When TmCoC (space group P42/mmc) is calculated with r2SCAN+rVV10, the G is 72 GPa and the Young's modulus is 186 GPa.